| Crystal | Symmetry | Functional | Result | experimental value |
|---|---|---|---|---|
| ThSb$_2$ | P4/nmm | PBEsol | phonon-limited resistivity at 300 K along the best direction 15.12 μΩ cm; ratio of the highest to the lowest resistivity by direction 2.28; phonon-limited resistivity at 77 K by Ziman's formula 3.64 μΩ cm; rise of the phonon-limited resistivity with temperature at 300 K 0.35 % per K; Drude lifetime of the electrons at 300 K 13.0 fs; plasma energy in PBEsol 4.51 eV | - |
| RuSbAs | Pmn2$_1$ | HSE06 | calculated least direct gap 1.18 eV | - |
| ZnAlAsTe | R3m | r2SCAN | formation energy -0.55 eV per atom | - |
| CaTa$_2$O$_6$ | P-31m | PBE0 | formation energy -3.11 eV per atom | - |
| AgTaO$_3$ | R-3c | r²SCAN, averaged at 300 K | mean hole mass 2.67 mₑ | - |
| R-Nb$_2$O$_5$ | - | HSE06 | calculated band gap 3.73 eV | Nb2O5 (phase not stated): band gap 3.4 eV (approximate) |
| LiIrO$_3$ | Pmma | r2SCAN | formation energy -1.25 eV per atom | - |
| BaCdAsH | P3m1 | r²SCAN with independent particles and r²SCAN's gap | electronic permittivity by independent particles 9.58; spread of the onset of absorption between polarisations 0.21 eV | - |
| MgRh$_5$Hg$_2$B$_2$ | P4/mbm | r2SCAN | formation energy -0.21 eV per atom | - |
| HgW$_2$PS$_3$ | P-6m2 | HSE06 | volume 26.6 Å³ per atom | - |
| Li$_2$RhIr | Pnma | r²SCAN+rVV10 | difference between the highest and the lowest plasma frequency 8.72 eV | - |
| TaCoP | Pnma | r2SCAN | density 11.97 g/cm³; energy above competing phases -69 meV/atom; cohesive energy 6.16 eV/atom; states at Fermi level 0.43 per eV per atom | - |